{"formula": "tungstenite (tungsten disulphide)", "sg": "P6_3/mmc", "case": "complex of substitutional nitrogen on the sulfur site and substitutional carbon on the sulfur site (NS–CS), 2H polytype, at the measured lattice, charge -1, C3v symmetry, atom: the defect's N, with 1 C and 3 W as neighbours", "xc": "DFT (r2SCAN)", "Einstein frequency along the stiffest axis (all other atoms fixed) [cm^-1]": 645, "Einstein wavenumber along the intermediate principal axis (all other atoms fixed) [cm^-1]": 641, "ν̃_E (softest axis, all other atoms fixed) [cm^-1]": 525}
{"formula": "4H-silicon carbide", "sg": "P6_3mc", "case": "complex of a vacancy on the silicon sublattice and substitutional sulfur on the carbon site (VSi–SC), 4H polytype, charge -1, C1 but nearly Cs symmetry, atom: the defect's S, with 3 Si as neighbours", "xc": "PBEsol at r²SCAN's lattice", "Einstein frequency along the stiffest axis (all other atoms fixed) [cm^-1]": 378}
{"formula": "2H-molybdenum disulphide", "sg": "P6_3/mmc", "case": "complex of substitutional tungsten on the molybdenum site and substitutional carbon on the sulfur site (WMo–CS), 2H polytype, at the measured lattice, charge -1, Cs symmetry, atom: the defect's C, with 1 W and 2 Mo as neighbours", "xc": "DFT (r2SCAN)", "Einstein frequency along the stiffest axis (all other atoms fixed) [cm^-1]": 609, "Einstein wavenumber along the intermediate principal axis (all other atoms fixed) [cm^-1]": 571, "ν̃_E (softest axis, all other atoms fixed) [cm^-1]": 565}
{"formula": "beta-gallium(III) oxide", "case": "complex of substitutional tin on the gallium site and substitutional beryllium on the gallium site (SnGa–BeGa), charge 0, at a 4-fold site of Ga and a 6-fold site of Ga, Cs symmetry, atom: the defect's Be, with 4 O as neighbours", "xc": "PBEsol at r²SCAN's lattice", "Einstein frequency along the stiffest axis (all other atoms fixed) [cm^-1]": 714}
{"formula": "h-boron nitride", "case": "complex of nitrogen on the boron site and substitutional aluminum on the boron site (NB–AlB), at the measured lattice, charge +2, C1 symmetry, atom: the defect's N, with 3 N as neighbours", "xc": "DFT-PBEsol", "Einstein frequency along the stiffest axis (all other atoms fixed) [cm^-1]": 1162}
{"formula": "diamond-cubic germanium", "case": "complex of phosphorus at a substitutional site and indium at a substitutional site (PGe–InGe), at the measured lattice, charge 0, C3v symmetry, atom: the defect's P, with 3 Ge and 1 In as neighbours", "xc": "DFT (r2SCAN)", "Einstein frequency along the stiffest axis (all other atoms fixed) [cm^-1]": 315, "Einstein wavenumber along the intermediate principal axis (all other atoms fixed) [cm^-1]": 315, "ν̃_E (softest axis, all other atoms fixed) [cm^-1]": 313}
{"formula": "theta-aluminum oxide", "case": "complex of a hydrogen interstitial defect and substitutional nitrogen on the oxygen site (H_i–N_O), charge 0, at a 3-fold site of O, Cs symmetry, atom: the defect's N, with 1 H and 3 Al as neighbours", "xc": "DFT (r2SCAN)", "Einstein frequency along the stiffest axis (all other atoms fixed) [cm^-1]": 994, "Einstein wavenumber along the intermediate principal axis (all other atoms fixed) [cm^-1]": 784, "ν̃_E (softest axis, all other atoms fixed) [cm^-1]": 594}
{"formula": "tetragonal hafnium orthosilicate", "sg": "I4_1/amd", "case": "complex of silicon on the hafnium site and substitutional fluorine on the oxygen site (SiHf–FO), charge 0, C1 symmetry, atom: the defect's F, with 1 Si and 1 Hf as neighbours", "xc": "DFT (r2SCAN)", "Einstein frequency along the stiffest axis (all other atoms fixed) [cm^-1]": 664, "Einstein wavenumber along the intermediate principal axis (all other atoms fixed) [cm^-1]": 301, "ν̃_E (softest axis, all other atoms fixed) [cm^-1]": 216}
{"formula": "HfZrO4", "sg": "Pc", "case": "C on O's site next to Y on Hf's site, polar orthorhombic phase, Hf and Zr in alternate (001) planes, charge -1, at a 4-fold site of O, C1 symmetry, atom: the defect's C, with 1 O, 2 Zr, 1 Hf and 1 Y as neighbours", "xc": "DFT (r2SCAN)", "Einstein frequency along the stiffest axis (all other atoms fixed) [cm^-1]": 803, "Einstein wavenumber along the intermediate principal axis (all other atoms fixed) [cm^-1]": 586, "ν̃_E (softest axis, all other atoms fixed) [cm^-1]": 528}
{"formula": "ZrSiO4", "sg": "I41/amd", "case": "Al on Si's site next to interstitial H, charge 0, C1 symmetry, atom: the defect's H, with 1 O and 1 Zr as neighbours", "xc": "DFT (r2SCAN)", "Einstein frequency along the stiffest axis (all other atoms fixed) [cm^-1]": 3280, "Einstein wavenumber along the intermediate principal axis (all other atoms fixed) [cm^-1]": 1124, "ν̃_E (softest axis, all other atoms fixed) [cm^-1]": 735}
{"formula": "C-type yttria", "case": "complex of substitutional silicon on the yttrium site and substitutional nitrogen on the oxygen site (SiY–NO), charge -2, C1 symmetry, atom: the defect's Si, with 1 N, 2 O and 3 Y as neighbours", "xc": "DFT (r2SCAN)", "Einstein frequency along the stiffest axis (all other atoms fixed) [cm^-1]": 568, "Einstein wavenumber along the intermediate principal axis (all other atoms fixed) [cm^-1]": 482, "ν̃_E (softest axis, all other atoms fixed) [cm^-1]": 440}
{"formula": "cubic diamond (carbon)", "case": "oxygen at a substitutional site (OC), charge -1, Cs but nearly C2v symmetry, atom: the defect's O, with 2 C as neighbours", "xc": "DFT (r2SCAN)", "Einstein frequency along the stiffest axis (all other atoms fixed) [cm^-1]": 844, "Einstein wavenumber along the intermediate principal axis (all other atoms fixed) [cm^-1]": 681, "ν̃_E (softest axis, all other atoms fixed) [cm^-1]": 363}
{"formula": "wurtzite gallium(III) nitride", "sg": "P6_3mc", "case": "complex of substitutional lithium on the gallium site and substitutional boron on the gallium site (LiGa–BGa), charge -1, C1 symmetry, atom: the defect's Li, with 3 N as neighbours", "xc": "DFT (r2SCAN)", "Einstein frequency along the stiffest axis (all other atoms fixed) [cm^-1]": 521, "Einstein wavenumber along the intermediate principal axis (all other atoms fixed) [cm^-1]": 510, "ν̃_E (softest axis, all other atoms fixed) [cm^-1]": 328}
{"formula": "wurtzite aluminum nitride", "sg": "P6_3mc", "case": "complex of substitutional titanium on the aluminum site and substitutional carbon on the nitrogen site (TiAl–CN), charge 0, C3v symmetry, atom: the defect's C, with 1 Ti and 3 Al as neighbours", "xc": "HSE06 at r²SCAN's lattice", "Einstein frequency along the stiffest axis (all other atoms fixed) [cm^-1]": 774}
{"formula": "cubic calcium fluoride", "case": "complex of a hydrogen interstitial defect and a hydrogen interstitial defect (H_i–H_i), charge 0, D3d symmetry, atom: one of the defect's two H, with 1 H and 3 Ca as neighbours", "xc": "DFT (r2SCAN)", "Einstein frequency along the stiffest axis (all other atoms fixed) [cm^-1]": 3244, "Einstein wavenumber along the intermediate principal axis (all other atoms fixed) [cm^-1]": 585, "ν̃_E (softest axis, all other atoms fixed) [cm^-1]": 565}